First-principles data

Q: What does BEEF-vdW on rev-vdW-DF2 geometries give for an ordered monolayer of the sulfonic acid C18H38O3S (R-SO3H → RSO3* + ½ H2, R = octadecyl) on adsorbate-free Pt(111) surface (3.75 molecules per square nanometre, with 1 in the computational cell) (remark: not checked against measurements)?
A: The reaction energy per molecule (from the uncoated surface and the gas, negative if favourable) is -1.32 eV and the work function of the uncoated surface is 5.93 eV.

Task: estimate the BEEF-vdW on rev-vdW-DF2 geometries result for an ordered monolayer of the sulfonic acid C6H6O3S (R-SO3H → RSO3* + H*, R = phenyl, H* on a surface anion) on bare SnO<sub>2</sub>(110) in the rutile structure (2.33 molecules per square nanometre, with 1 in the computational cell) (remark: not checked against measurements; sensitive to the slab's thickness).
Answer: reaction energy per molecule (from the uncoated surface and the gas, negative if favourable) -2.78 eV

Task: estimate the r²SCAN+rVV10 on rev-vdW-DF2 geometries result for an ordered monolayer of the amine C6H7N (R-NH2 → RNH2*, R = phenyl) on adsorbate-free Au(111) surface (3.43 molecules per square nanometre, with 1 in the computational cell) (remark: not checked against measurements; without the herringbone reconstruction).
Answer: reaction energy per molecule (from the uncoated surface and the gas, negative if favourable) -0.96 eV and work function of the uncoated surface 5.28 eV

Task: estimate the optB88-vdW on rev-vdW-DF2 geometries result for an ordered monolayer of the alcohol C10H5F17O (R-OH → RO* + H*, R = 1H,1H,2H,2H-perfluorodecyl, H* on a surface anion) on bare tetragonal SrTiO3(001), TiO2-ended (2.2 molecules per square nanometre, with 2 in the computational cell) (remark: not checked against measurements).
Answer: reaction energy per molecule (from the uncoated surface and the gas, negative if favourable) -2.59 eV

Task: estimate the r²SCAN+rVV10 on rev-vdW-DF2 geometries result for an ordered monolayer of the carboxylic acid C7HF5O2 (R-COOH → RCOO* + ½ H2, R = pentafluorophenyl) on adsorbate-free Ir(111) surface (3.14 molecules per square nanometre, with 2 in the computational cell) (remark: not checked against measurements; a thicker slab probably binds a little more strongly).
Answer: reaction energy per molecule (from the uncoated surface and the gas, negative if favourable) -1.49 eV

Q: What does r²SCAN+rVV10 on rev-vdW-DF2 geometries give for an ordered monolayer of the alkyne C8H6 (R-C≡CH → RCC* + ½ H2, R = phenyl) on adsorbate-free Ta(110) surface (4.35 molecules per square nanometre, with 2 in the computational cell) (remark: not checked against measurements)?
A: The reaction energy per molecule (from the uncoated surface and the gas, negative if favourable) is -4.67 eV and the work function of the uncoated surface is 5.00 eV.

Q: What does rev-vdW-DF2 give for an ordered monolayer of the thiol C12H23F3S (R-SH → RS* + H*, R = 12,12,12-trifluorododecyl, H* on a surface anion) on clean wurtzite ZnO(10-10) slab (2.98 molecules per square nanometre, with 1 in the computational cell) (remark: not checked against measurements)?
A: The reaction energy per molecule (from the uncoated surface and the gas, negative if favourable) is -2.85 eV and the reaction energy per area (from the uncoated surface and the gas, negative if favourable) is -8.5 eV/nm².

Task: estimate the BEEF-vdW on rev-vdW-DF2 geometries result for an ordered monolayer of the carboxylic acid C12H24O3 (R-COOH → RCOO* + ½ H2, R = 11-hydroxyundecyl) on bare Al(111) (4.84 molecules per nm², 1 per cell) (remark: not checked against measurements; a thicker slab binds a little more weakly).
Answer: reaction energy per molecule (from the uncoated surface and the gas, negative if favourable) -2.33 eV

Q: What does r²SCAN+rVV10 on rev-vdW-DF2 geometries give for an ordered monolayer of the phosphonic acid C18H39O3P (R-PO(OH)2 → RPO3H* + ½ H2, R = octadecyl) on adsorbate-free Rh(111) surface (3.22 molecules per square nanometre, with 1 in the computational cell) (remark: not checked against measurements)?
A: The reaction energy per molecule (from the uncoated surface and the gas, negative if favourable) is -3.08 eV and the work function of the uncoated surface is 5.25 eV.

Task: estimate the optB88-vdW on rev-vdW-DF2 geometries result for an ordered monolayer of the thiol C11H22S (R-SH → RS* + H*, R = undec-10-enyl, H* on a surface anion) on bare AlN(10-10) (4.32 molecules per nm², 2 per cell) (remark: not checked against measurements).
Answer: reaction energy per molecule (from the uncoated surface and the gas, negative if favourable) -4.18 eV

Q: What does r²SCAN+rVV10 on rev-vdW-DF2 geometries give for an ordered monolayer of the amine C12H27N (R-NH2 → RNH2*, R = dodecyl) on adsorbate-free Ti(0001) surface (5.39 molecules per square nanometre, with 2 in the computational cell) (remark: not checked against measurements; r2SCAN+rVV10's magnetism here may be an artefact; without spin, though the layer may be magnetic)?
A: The reaction energy per molecule (from the uncoated surface and the gas, negative if favourable) is -2.01 eV.

Task: estimate the r²SCAN+rVV10 on rev-vdW-DF2 geometries result for an ordered monolayer of the phosphonic acid C6H6F9O3P (R-PO(OH)2 → RPO3H* + ½ H2, R = 1H,1H,2H,2H-perfluorohexyl) on adsorbate-free TiN(100) (3.2 molecules per square nanometre, with 2 in the computational cell) (remark: not checked against measurements).
Answer: reaction energy per molecule (from the uncoated surface and the gas, negative if favourable) -3.82 eV and work function of the uncoated surface 2.79 eV

Q: What does rev-vdW-DF2 give for an ordered monolayer of the alkyne C6H10 (R-C≡CH → RCC* + ½ H2, R = butyl) on adsorbate-free RuAl(110) (3.19 molecules per square nanometre, with 2 in the computational cell) (remark: not checked against measurements; r2SCAN+rVV10's magnetism here may be an artefact)?
A: The reaction energy per molecule (from the uncoated surface and the gas, negative if favourable) is -2.42 eV, the reaction energy per area (from the uncoated surface and the gas, negative if favourable) is -7.7 eV/nm² and the work function of the uncoated surface is 4.95 eV.